First-principles data

rev-vdW-DF2 predicts that an ordered monolayer of the carboxylic acid C5H10O2 (R-COOH → RCOO* + ½ H2, R = butyl) on unmodified iridium (111) (molecular coverage 5.24 nm⁻², 1 per periodic cell) (remark: not checked against measurements; a thicker slab probably binds a little more strongly) has a reaction energy per molecule relative to the uncoated surface and gas-phase molecules (negative = favorable) of -1.02 eV and an energy change per unit area on reaction of the gas with the uncoated surface (negative if energy is released) of -5.4 eV/nm².
r2SCAN+rVV10 on rev-vdW-DF2 geometries predicts that an ordered monolayer of the alkyne C12H5F17 (C-H* + R-C≡CH → C-CH=CHR*, R = 1H,1H,2H,2H-perfluorodecyl) on diamond(111), with one H on each top C atom (2.61 molecules per nm², 1 per cell) (remark: not checked against measurements) has a reaction energy per molecule relative to the uncoated surface and gas-phase molecules (negative = favorable) of -1.96 eV.
rev-vdW-DF2 gives an ordered monolayer of the phosphonic acid C7H9O3P (R-PO(OH)2 → RPO3H* + H*, R = benzyl, H* on a surface anion) on pristine (110) surface of rutile TiO<sub>2</sub> (molecular coverage 2.61 nm⁻², 1 per periodic cell) (remark: not checked against measurements; sensitive to the slab's thickness) a reaction energy per molecule relative to the uncoated surface and gas-phase molecules (negative = favorable) of -2.85 eV and an energy change per unit area on reaction of the gas with the uncoated surface (negative if energy is released) of -7.4 eV/nm².
optB88-vdW on rev-vdW-DF2 geometries predicts that an ordered monolayer of the thiol C11H25NS (R-SH → RS* + ½ H2, R = 11-aminoundecyl) on bare (100) surface of TiN (molecular coverage 3.74 nm⁻², 1 per periodic cell) (remark: not checked against measurements) has a reaction energy per molecule relative to the uncoated surface and gas-phase molecules (negative = favorable) of -2.55 eV.
r2SCAN+rVV10 on rev-vdW-DF2 geometries predicts that an ordered monolayer of C6H6O (R-OH → RO* + ½ H2, R = phenyl) on bare (110) surface of NiAl (molecular coverage 3.46 nm⁻², 2 per periodic cell) (remark: not checked against measurements) has a reaction energy per molecule relative to the uncoated surface and gas-phase molecules (negative = favorable) of -1.05 eV and a work function of the bare surface of 4.86 eV.
BEEF-vdW on rev-vdW-DF2 geometries predicts that an ordered monolayer of the alcohol C8H18O (R-OH → RO* + ½ H2, R = octyl) on unmodified aluminum (111) (molecular coverage 4.15 nm⁻², 2 per periodic cell) (remark: not checked against measurements; a thicker slab binds a little more weakly) has a reaction energy per molecule relative to the uncoated surface and gas-phase molecules (negative = favorable) of -1.35 eV.
optB88-vdW on rev-vdW-DF2 geometries predicts that an ordered monolayer of the amine C18H39N (R-NH2 → RNH2*, R = octadecyl) on bare RuAl(110) (5.32 molecules per nm², 2 per cell) (remark: not checked against measurements; r2SCAN+rVV10's magnetism here may be an artefact) has a reaction energy per molecule relative to the uncoated surface and gas-phase molecules (negative = favorable) of -2.98 eV.
optB88-vdW on rev-vdW-DF2 geometries gives an ordered monolayer of the carboxylic acid C7H5F9O2 (R-COOH → RCOO* + ½ H2, R = 1H,1H,2H,2H-perfluorohexyl) on unmodified molybdenum (110) (molecular coverage 2.38 nm⁻², 1 per periodic cell) (remark: not checked against measurements; a carboxylate has bent over, and binds through its carbon too) a reaction energy per molecule relative to the uncoated surface and gas-phase molecules (negative = favorable) of -3.05 eV.